At the r²SCAN level, SrGeS$_2$ (space group Pm) (remark: signs depend on the cell's orientation) shows a 23 component of the linear electro-optic tensor r of 1.68 pm/V, a 53 component of the linear electro-optic tensor r of -1.47 pm/V, a 33 component of the linear electro-optic tensor r of -1.09 pm/V and a 13 component of the linear electro-optic tensor r of 1.03 pm/V.
At the r²SCAN level, monoclinic Cu$_2$SiS$_3$ (space group Cc) (remark: signs depend on the cell's orientation) shows a 51 component of the linear electro-optic tensor r of 0.98 pm/V, a 13 component of the linear electro-optic tensor r of 0.81 pm/V, a 33 component of the linear electro-optic tensor r of 0.65 pm/V and a 53 component of the linear electro-optic tensor r of 0.30 pm/V.
At the r²SCAN level, Ca$_4$MgAl$_2$Si$_3$O$_{14}$ (space group P1) (remark: signs depend on the cell's orientation) shows a 53 component of the linear electro-optic tensor r of 0.81 pm/V, a 33 component of the linear electro-optic tensor r of 0.75 pm/V, a 31 component of the linear electro-optic tensor r of 0.57 pm/V, a 23 component of the linear electro-optic tensor r of 0.45 pm/V, a 12 component of the linear electro-optic tensor r of 0.42 pm/V and a 43 component of the linear electro-optic tensor r of -0.38 pm/V.
At the r²SCAN level, ZnGaON (space group Pmc2$_1$) (remark: signs depend on the cell's orientation) shows a 33 component of the linear electro-optic tensor r of 2.10 pm/V, a 23 component of the linear electro-optic tensor r of -0.81 pm/V, a 42 component of the linear electro-optic tensor r of -0.78 pm/V, a 13 component of the linear electro-optic tensor r of -0.22 pm/V and a 51 component of the linear electro-optic tensor r of 0.20 pm/V.